## Nb2NiAs (P21/m)
GGA-PBEsol results
calculated band gap: 0.00 eV

## LuPO4 (I41/a), neutral interstitial lithium, 24-atom cell, chemical potentials of the pure elements
GGA-PBEsol results
formation energy E_f: 2.81 eV

## TiPt2Al4 (11-20) (R-3m), film thickness 10.7 Å
GGA-PBEsol results
surface energy: 1.64 J m⁻²

## Rb3NiO2, (100) film, about 9 Å thick, with Cs for the outermost Rb
PBEsol+DMFT results
largest lasting magnetic moment of any d shell in the paramagnetic regime: 1.027 Bohr magnetons
largest unscreened (instantaneous) d-shell local moment: 1.179 Bohr magnetons

## TaNb3B4 (Pm-3m)
r²SCAN results
calculated band gap: 0.00 eV

## Sc3Ru2Al (101) (P4/mmm), film thickness 12.3 Å
r2SCAN+SOC results
surface energy: 2.09 J m⁻²

## Co2Pd2Ni5 (C2/m)
EAM (force field) results
Debye temperature derived from elastic moduli: 363.1 K

## La2Pd3CuAl4 (P-4m2), nickel substitutional on palladium (4-fold site), 1 of 12 replaced
OFR2 results
remark: doubtful: it includes the strain energy of another functional's geometry
substitution energy: 0.82 eV

## ScCoTiSi2 (C2/m), (010) surface, 7.7 Å film
r2SCAN+rVV10 results
DOS within ~0.2 eV of E_F: 0.884 states/eV per atom

## Mn2As2O7 (110) (C2/m), film thickness 15.7 Å
HSE12 results
remark: not the ground state
calculated band gap: 3.74 eV

## K8Au2TeCl5 (Cmmm), far pair
r2SCAN+rVV10 results
total spin moment per cell: 2 Bohr magnetons
largest local magnetic moment (spin contribution): 0.659 Bohr magnetons

## Ni3Fe (P4/nmm)
PBEsol+DMFT results
largest lasting magnetic moment of any d shell in the paramagnetic regime: 2.034 Bohr magnetons
largest unscreened (instantaneous) d-shell local moment: 2.518 Bohr magnetons

## W3ReSe8 (Pmm2), niobium substitutional on tungsten (site 3 of 3), 1 of 6 replaced
rev-vdW-DF2 results
DOS within ~0.4 eV of E_F: 0.327 states/eV per atom

## Mo2ReSSe5 (Cm)
HSE06+D3(BJ) results
remark: doubtful: it includes the strain energy of another functional's geometry
formation energy per atom: -0.58 eV per atom

## YNi2In (R-3m)
r²SCAN results
DOS within ~0.2 eV of E_F: 0.616 states/eV per atom
average v_F: 4.958 10⁵ m/s

## SiGeS4 (P21)
HSEsol results
remark: doubtful: it includes the strain energy of another functional's geometry
mixing enthalpy with respect to P21/c SiS2 and P21/c GeS2: -0.181 meV per atom